formula  symmetry  case  functional  remark  surface energy [J m⁻²]  measured
CoCu2  Fm-3m, #225  (111) face, 6.4 Å film  MEAM (force field)  doubtful: the cells may differ in a second way, such as a distortion that only some of them made, so their differences needn't come from the stated change  0.7  -
In2GaP3  I-4m2, #119  (100) face, 4.0 Å film  PBEsol+D3(BJ)  doubtful: it includes the strain energy of another functional's geometry  0.9  -
FeSi-type RuGe  -  (001) face, 9.8 Å film  PBE+rVV10L  doubtful: it includes the strain energy of another functional's geometry  2.0  -
zinc-blende TiC  -  (110) face, 5.0 Å film  LAK  doubtful: it includes the strain energy of another functional's geometry  2.1  TiC (Fm-3m): mean surface energy 1.19 J/m² (face)
CsMn2P2  I4/mmm, #139  (101) face, 3.7 Å film  GGA-PBE  -  0.8  -
ZnO  -  (10-10) face, 11.2 Å film  GGA-PBEsol  -  1.0  -
MgZnO2  R-3m  (11-20) surface, 5.9 Å film  rigid-ion Morse (force field)  -  2.0  -
collapsed tetragonal CaFe2As2  I4/mmm, #139  (100) face, 3.9 Å film  LDA  doubtful  1.6  -
Pt2SSe3  Cm, #8  (010) face, 5.6 Å film  GGA-PBEsol  -  1.0  -
BeGeAs2  R3m, #160  (11-20) face, 7.6 Å film  SCAN  doubtful: it includes the strain energy of another functional's geometry  0.8  -
LaSbTe  P4/nmm  (100) surface, 10.9 Å film  MS2  doubtful: it includes the strain energy of another functional's geometry  0.9  -
HfNbC2  R-3m  (10-10) surface, 3.7 Å film  GGA-PBEsol  -  3.1  -
clinoenstatite-type MgGeO3  -  (001) face, 7.6 Å film  LDA  doubtful: it includes the strain energy of another functional's geometry  1.6  -
VSi2  Fddd, #70  (001) face, 6.2 Å film  PET-OMAD-S (machine-learned potential)  -  2.2  -
InAl2BSb4  R3m, #160  (11-20) face, 8.4 Å film  LDA  -  0.5  -
TiNbO4  Cmmm, #65  (100) face, 13.2 Å film  GGA-PBE  doubtful: it includes the strain energy of another functional's geometry  0.4  -
VAu4  I4/m  (110) surface, 9.1 Å film  GGA-PBEsol  -  1.4  -
Mg2Si  Fm-3m, #225  (111) face, 7.3 Å film  GGA-PBEsol  -  0.7  -
SiTiN2  R-3m, #166  (11-20) face, 5.6 Å film  GGA-PBE  -  2.2  -
Cs2ClBr  R-3m, #166  (10-10) face, 5.9 Å film  GGA-PBEsol  doubtful: it includes the strain energy of another functional's geometry  0.2  -
rock-salt LaSe  Fm-3m  (001) surface, 9.2 Å film  GGA-PBE  -  0.5  -
Rb3Bi  P63/mmc, #194  (0001) face, 17.4 Å film  WC  -  0.2  -
akimotoite (MgSiO3)  R-3  (11-20) surface, 4.7 Å film  r²SCAN  -  1.4  -
Al2AsP  Pmc21  (010) surface, 20.4 Å film  GGA-PBEsol  -  0.8  -
TiNbRu4Al2  R-3m, #166  (11-20) face, 8.6 Å film  SevenNet-l3i5 (machine-learned potential)  -  2.2  -
HgZnTe2  R3m, #160  (11-20) face, 11.3 Å film  GGA-PBE  -  0.1  -
IrCoGeSi  P21  (100) surface, 13.9 Å film  PET-OMat-S (machine-learned potential)  -  1.4  -
rock-salt SnSe  Fm-3m, #225  (001) face, 6.0 Å film  GGA-PBEsol  doubtful: it includes the strain energy of another functional's geometry  0.1  -
Ir  -  (001) face, 9.6 Å film  GGA-PBE  doubtful: it includes the strain energy of another functional's geometry  2.8  -
HfTiGe2Si2  F222, #22  (110) face, 8.7 Å film  GGA-PBEsol  doubtful: it includes the strain energy of another functional's geometry  2.0  -
rutile GeO2  P42/mnm, #136  (100) face, 8.9 Å film  PBE+D3  doubtful: it includes the strain energy of another functional's geometry  1.1  -
wurtzite AlP  -  (11-20) face, 7.7 Å film  LDA  doubtful: it includes the strain energy of another functional's geometry  1.0  -